Calculations on CsCoF₄ (space group #189) with r²SCAN+U yield a net spin moment of 0.00 μB/atom.
Calculations on Cs₂LiInBi₂ (space group #72) with DFT (PBE) yield a net spin moment of 0.00 μB/atom.
Calculations on Pr₂SnS₅ (space group #55) with r2SCAN meta-GGA (remark: 4f moments left out) yield a net spin moment of 0.00 μB/atom.
Calculations on KNa₅Nb₂O₈ (space group #6) with r2SCAN meta-GGA yield a net spin moment of 0.00 μB/atom.
Calculations on LuAuTe₂ (space group #12) with r²SCAN+rVV10 yield a net spin moment of 0.00 μB/atom.
With r2SCAN meta-GGA, we obtain for Sr₂N₃ (space group #1) a net spin moment of 0.00 μB/atom.
With r2SCAN meta-GGA, we obtain for CsIrO4 (space group Pnma) a net spin moment of 0.00 μB/atom.
Calculations on (Br₂)(Cl₂)(ICl₃) (space group #1) with HSE06+D3 yield a net spin moment of 0.00 μB/atom.
Calculations on NaCaCd₃Tl (space group #186) with r2SCAN meta-GGA yield a net spin moment of 0.00 μB/atom.
Calculations on Y₃O₄Cl (space group #63) with r2SCAN meta-GGA yield a net spin moment of 0.00 μB/atom.
Calculations on ZnW₃N₆ (space group #194) with r2SCAN meta-GGA yield a net spin moment of 0.00 μB/atom.
Calculations on LiHB₂O₄ (space group #4) with r2SCAN meta-GGA yield a net spin moment of 0.00 μB/atom.
With r2SCAN meta-GGA, we obtain for MnVO₃ (space group #9) a net spin moment of 0.00 μB/atom.
Calculations on TlLu(SeO3)2 (space group P-3m1) with r2SCAN meta-GGA yield a net spin moment of 0.00 μB/atom.
Calculations on gadolinium sesquisulfide (space group #122) with r2SCAN meta-GGA yield a net spin moment of 0.00 μB/atom.
With r²SCAN+rVV10, we obtain for Mg2AlV2O6 (space group C2/m) a net spin moment of 0.00 μB/atom.